Simulation summary

[RPBE on r2SCAN+rVV10 geometries] single Re atom on freestanding 1H-MoSe2 monolayer with one Se vacancy in the top Se layer (remark: the same calculation in r2SCAN+rVV10 missed its lab check; the top is a crossing of two electronic states): energy relative to the free atom (at the transition state for passing through) = -0.49 eV, energy relative to an adatom on the pristine sheet (at the transition state for passing through) = 0.08 eV
[DD-PBE0] fluorine substituting for oxygen in amorphous indium gallium zinc oxide (In:Ga:Zn = 1:3:2), per-site values, averaged (remark: a learned potential made the glass; not checked against measurements; a lower hop is often missed; one hop doesn't show how mobile it is; the sites that gave a value needn't be typical): lowest single-hop barrier (charge +1, F moves to another place) = 1.65 eV
[r2SCAN+rVV10] Si(100)-(2×1):F with F–Si–Si–F dimers, surface Si atom (bonded to 3 Si, and to N of the adsorbate; 1.4 Å below the adsorbate-free surface's top heavy atom) beside reacted ZrCp(NMe2)3 (split into C9H17FN2Zr (with F from the slab, on F) and C2H6N (on Si)), surface concentration Γ = 0.85 nm⁻² (remark: other products may be lower): shortest bond length Si-Si = 2.38 Å, longest bond length Si-Si = 2.42 Å, bond length Si-N (to the adsorbate) = 1.72 Å
[r2SCAN+rVV10] layered hexagonal (held flat) Al0.75Sc0.25N with C on 2.08% of the anion sites and O on 2.08% of the anion sites, cell and ions relaxed to zero stress, single Al36Sc12CN46O SQS cell: volume per cation site = 21.26 Å³, c/a ratio = 1.262
[r2SCAN meta-GGA] amorphous Ga-Zn oxide (Ga:Zn = 1:2), O atom (neighbours Ga at 1.83 Å (which has 4 O), Zn at 1.90 Å (3 O), Zn at 2.00 Å (5 O); 2.53 Å from the defect) at an O vacancy (charge +1; the missing O was bonded to 2 Ga and 1 Zn; nearest metals Zn at 1.4 Å, Ga at 2.1 Å, Ga at 2.5 Å, Ga at 2.7 Å and Ga at 3.3 Å) (remark: a learned potential made the glass; this form is never the stable one in HSE06): net s spin on the atom (in its PAW sphere) = 0.008 electrons, net p spin on the atom (in its PAW sphere) = 0.059 electrons
[r2SCAN ΔSCF on r2SCAN+rVV10 geometries] bare cubic TaN(100), distorted, surface Ta atom (bonded to 5 N, and to Si of the adsorbate; 0.5 Å below the adsorbate-free surface's top heavy atom) beside intact adsorbed SiF4, coverage 0.65 per nm² (remark: its lab check passed, but had no case like this; the thin slab distorts; the surface is metastable, as it has a lower form; partly dissociated, with a bond stretched by over 18%; the slab is probably too thin, so it may be 0.4 eV off; its calibration, in a metal, may not carry over): core-level Ta 4f7/2 binding energy (from the Fermi level, calibrated to one measured line) = 23.76 eV
[LAK with a full core hole on r2SCAN geometries] amorphous multicomponent oxide with In, Ga and Zn cations in a mole ratio of 2:3:1, O atom (neighbours Ga at 1.95 Å (which has 5 O), Zn at 1.99 Å (4 O), In at 2.13 Å (6 O); 3.48 Å from the defect) at an O vacancy (charge 0; the missing O was bonded to 1 In and 2 Ga; nearest metals In at 1.4 Å, Ga at 2.0 Å, Ga at 2.5 Å, Zn at 3.5 Å and Ga at 3.5 Å), 1 eV broadening, energies calibrated against the measured ZnO peak (remark: not checked against measurements; a learned potential made the glass): peak cross-section of the O K-edge absorption (the only peak) = 1.34 Mb
[rev-vdW-DF2 with HSE06 band edges] 1T-hafnium disulphide, Sr on the Hf site, μi = μi(pure element) for every species (remark: not checked against measurements): formation energy with Fermi level in mid gap = 2.46 eV, most stable charge with Fermi level in mid gap = -2 e
[HSE06 hybrid DFT] N substituting for Si near the interface between Si4O5N2 and Si(001), 2.1 Å from interface 1 on the Si side (remark: one site in one model; includes a wider rearrangement of the stack; this method missed its lab check): transition level above valence band of Si (+1/0) = 0.98 eV, transition level above valence band of Si (0/-1) = 1.13 eV
[rev-vdW-DF2] SiH3Cl(ads) on Si-terminated t-WSi2(112) (O precoverage = 12.9 nm⁻²), A = 1.24 nm² (remark: this method missed its lab check on clean surfaces; the surface itself rearranges; it may split as it lands; may include a further rebuilding of the surface): adsorption energy (negative if bound) = -0.49 eV
[ωB97M-V/SMD//B3LYP-D4] breaking of the Sn-O bond in a cluster model of SnO2, Sn(OH)3-OSn(OH)3, by HF with H3O⁺ participation in the aqueous phase, 1 M pre-complexed etchant, +3 explicit H2O, new metal-ligand bond forms first (remark: this method missed its lab check; includes the metal's uptake of water; the metal may hold too few waters; forms with a further bridge, which can be much lower, were left out): electronic energy of the reactant complex relative to the separated reactants = -204.8 kJ/mol, electronic energy of the first transition state relative to the separated reactants (Sn-F forms and 2 H transfers) = -163.6 kJ/mol
[r2SCAN+rVV10] SiO2 on Si0.75Ge0.25(001) strained to Si, Si dangling bond (backed by two Si and one Ge, a centre of the Pb family) near the interface, 0.9 Å into the Si0.75Ge0.25 from interface 1, total charge 0, reaction: Si• + H2 → Si-H + H (remark: one path at one site in one model; the same calculation in HSE06 missed its lab check): reaction energy from separated reactants to separated products = 1.20 eV
[r2SCAN molecular dynamics] reconstructed a-Al2O3 surface with F, one impact of a neutral 15 eV Ar atom, θi = 0°, aim point 0.1 Å off the centre of the largest gap between the top atoms, impact parameters 0.39 Å to Al (1.4 Å below the top) and 1.55 Å to O (0.9 Å below the top), T = 0 K (remark: not checked against measurements; one trajectory, not a mean; a learned potential made the glass): kinetic energy of the reflected Ar = 1.88 eV, share of its energy that the reflected Ar keeps = 12.5 %, exit angle of the reflected Ar (from the normal) = 29 degrees, scattering angle of the reflected Ar (from its incident direction) = 151 degrees
[LAK with a full core hole on r2SCAN geometries] indium gallium oxide (amorphous, 1 In per 1 Ga), O atom (neighbours Ga at 1.82 Å (which has 4 O), Ga at 1.84 Å (4 O), In at 2.24 Å (6 O); 1.98 Å from the defect) at an O vacancy (charge +2; the missing O was bonded to 1 In and 2 Ga; nearest metals Ga at 2.2 Å, Ga at 2.3 Å, In at 2.5 Å, Ga at 2.8 Å and Ga at 3.6 Å), 1 eV broadening, energies calibrated against the measured ZnO peak (remark: such values missed their lab check; a learned potential made the glass): onset of the O K-edge absorption (where the cross-section reaches 0.25 Mb) = 532.47 eV, centroid of the O K-edge absorption (over 528 to 548 eV) = 538.70 eV, peak energy of the O K-edge absorption (1st of 2 peaks) = 534.5 eV, peak energy of the O K-edge absorption (2nd of 2 peaks) = 537.8 eV
[DFT (PBEsol)] Co migration along the coincidence-lattice interface of Cu(111) with Si-terminated 3C-SiC(111), surface cell ratio 13:9, misorientation 13.9°, ε1 = -1.4% and ε2 = -1.4% in SiC (remark: the same calculation in r2SCAN missed its lab check; an idealized interface): migration barrier of the pair of substitutional Co and a vacancy on Cu sites (along [-101]) = 1.08 eV, migration barrier of the pair of substitutional Co and a vacancy on Cu sites (along [1-21]) = 1.08 eV, migration barrier of the Co interstitial or interstitialcy (along [-101]) = 1.52 eV, migration barrier of the Co interstitial or interstitialcy (along [1-21]) = 1.52 eV
[DD-RSH-CAM] rutile titania (#136), Ni on the Ti site (remark: this charge state isn't settled): distance from the Ni atom to its nearest neighbour, O (charge +2) = 1.89 Å, displacement of the Ni atom from the lattice site (charge +2) = 0.32 Å, distance from the Ni atom to its nearest neighbour, O (charge +1) = 1.90 Å, displacement of the Ni atom from the lattice site (charge +1) = 0.30 Å
[HSE06 hybrid DFT] rock-salt magnesia, Hf on the Mg site, charge +1, spin 1/2, about D4h symmetry: net spin on all the Hf atoms = 0.64 electrons, net spin on all the Mg atoms = 0.07 electrons, net spin on all the O atoms = 0.29 electrons
[HSE06 ΔSCF on r2SCAN geometries] amorphous multicomponent oxide with In, Ga and Zn cations in a mole ratio of 2:1:3, Zn atom (with a share of the trapped electrons; neighbours O at 1.95 and 2.01 Å; nearest metal Zn at 2.43 Å; 1.57 Å from the defect) at an O vacancy (charge 0; the missing O was bonded to 1 In, 1 Ga and 2 Zn; nearest metals Zn at 1.6 Å, Zn at 1.6 Å, In at 2.0 Å, Ga at 2.3 Å and Zn at 3.3 Å) (remark: not checked against measurements; a learned potential made the glass): core-level Zn 2p binding-energy shift (relative to its element's mean in the defect-free film) = 0.05 eV
[rev-vdW-DF2] Ir(C2H4)2(acac) adsorbed on Ir(211) precovered with 1.6 acac per nm², 1.82 nm² cell, acac: acetylacetonate (remark: the layer has a lower arrangement that the search missed; the search may have missed a lower arrangement of the layer): shortest bond from adsorbate Ir to surface Ir = 2.67 Å, longest Ir-C bond length within the adsorbate = 2.19 Å, longest C-C bond length within the adsorbate = 1.51 Å, longest Ir-O bond length within the adsorbate = 2.16 Å, longest C-O bond length within the adsorbate = 1.29 Å
[rev-vdW-DF2 with spin-orbit coupling] 4-layer GaSe in the AbbA-BaaB-AbbA-BaaB stacking order, stacking written from the bottom layer up, anion sites capitalized (remark: not checked against measurements): share of the conduction band minimum on layer 1 from the bottom = 21 %, share of the conduction band minimum on layer 2 from the bottom = 29 %, share of the conduction band minimum on layer 3 from the bottom = 29 %, share of the conduction band minimum on layer 4 from the bottom = 21 %
[LAK on r2SCAN geometries] amorphous In-Ga-Zn oxide (In:Ga:Zn = 1:2:1), O atom (bonded to 1 In and 2 Ga; 2.61 Å from the defect) at an O vacancy with one H 3.9 Å away (charge -1; as H on metal; the missing O was bonded to 1 In, 2 Ga and 1 Zn; the metals nearest to the vacant site are Ga at 1.8 Å, In at 2.0 Å, In at 2.2 Å, Zn at 2.5 Å and In at 3.2 Å) (remark: such values missed their lab check; a learned potential made the glass; the structure isn't a minimum in HSE06; metals trap two of the electrons, and in HSE06 such forms are almost never as stable as charge +1): quadrupole coupling C_Q of ¹⁷O = 5.90 MHz
[r2SCAN meta-GGA] amorphous Ga-Zn oxide (Ga:Zn = 5:1), O atom (bonded to 3 Ga; 3.04 Å from the defect) at interstitial H (charge -1; as H on metal; nearest metals Ga at 1.5 Å, Ga at 2.7 Å, Ga at 2.8 Å, Ga at 3.2 Å and Zn at 3.4 Å) (remark: such values missed their lab check; a learned potential made the glass; usually not the lowest form at this charge): quadrupole coupling C_Q of ¹⁷O = 5.62 MHz, field-gradient asymmetry η = 0.28
[r2SCAN meta-GGA] gallium zinc oxide (amorphous, 1 Ga per 1 Zn), 12 non-hydroxyl O atoms (those within 4 Å of the defect) at interstitial H (charge +1; as a hydroxyl; nearest metals Ga at 2.4 Å, Ga at 2.4 Å, Zn at 2.5 Å, Zn at 2.6 Å and Zn at 2.9 Å) (remark: not checked against measurements; a learned potential made the glass; without the cell's charged background, about 0.2 eV higher per unit of positive charge): mean initial-state O 1s binding-energy shift (relative to the same atoms without the defect) = 0.22 eV
[G0W0@ωB97X-D3(BJ)//ωB97X-D3(BJ)] gaseous TeF6, name: tellurium hexafluoride (remark: not checked against measurements): binding energy of occupied level 2 (counted from the highest, with levels of like energy grouped) = 17.1 eV, binding energy of occupied level 3 (counted from the highest, with levels of like energy grouped) = 18.2 eV, binding energy of occupied level 4 (counted from the highest, with levels of like energy grouped) = 20.2 eV, binding energy of occupied level 5 (counted from the highest, with levels of like energy grouped) = 24.4 eV, binding energy of occupied level 6 (counted from the highest, with levels of like energy grouped) = 37.9 eV, binding energy of occupied level 7 (counted from the highest, with levels of like energy grouped) = 38.7 eV